DFT results

FeCuCl3Br (P1, no. 1)
functional: PET-OMat-S (machine-learned potential)
bulk modulus B: 6 GPa

TaHfScO6 (P-31c, no. 163)
functional: TPSS
conduction-band effective mass: 1.19 m₀

ordered Sr2Sn0.75Ge0.25P2 (P1, no. 1), lattice parameters set to Ba8Sn3GeP8 values
functional: PBEsol
hole eff. mass (directional harmonic avg.): 1.213 m₀

LiBaPb3B3N6 (R-3m)
functional: r2SCAN
mean atomic volume: 16 Å³/atom

Ga5In3N5As3 (Pmm2, no. 25)
functional: LDA
electronic density of states near the Fermi level (within about 0.4 eV): 0.111 states/eV per atom

Li2GeBr4 (I4/mmm, no. 139)
functional: HSE06
heat of formation: -1.0 eV atom⁻¹

ordered Mo0.5W0.5Co2Ni (Cmmm, no. 65), under biaxial strain of +1.2% in the (010) plane
functional: PBEsol
electronic density of states near the Fermi level (within about 0.2 eV): 1.214 states/eV per atom
E_strained − E_unstrained: 3.619 meV/atom
mean in-plane stress σ_∥ (positive = tensile): 4.077 GPa

ZnIr2Mn (Fm-3m, no. 225)
functional: MACE-MPA-0 (machine-learned potential)
remark: not the ground state
mean atomic volume: 14 Å³/atom

C4O2Se4 (P21/c, no. 14), under biaxial strain of +0.75% in the (010) plane
functional: r2SCAN+D4
computed band-gap energy: 2.7 eV

ordered Sr2Au2As0.5P0.5Bi (P3m1, no. 156)
functional: r2SCAN
unit-cell edge length a: 4.662 Å
cell length c: 17.33 Å
density: 8.464 g cm⁻³
avg. NN distance r_NN: 2.920 Å

Ba5Sb2OTe (P4/mmm)
functional: r2SCAN
elastic constant C33: 61.47 GPa
elastic constant C44: 15.67 GPa
Poisson's ratio (Voigt–Reuss–Hill average): 0.257
longitudinal wave velocity of the polycrystalline aggregate: 3.465 km s⁻¹
polycrystalline transverse sound velocity: 1.982 km s⁻¹
Θ_D (elastic): 193.7 K

Rh8Ge (I4/mmm, no. 139)
functional: CHGNet 0.3.0 (machine-learned potential)
mean atomic volume: 14 Å³/atom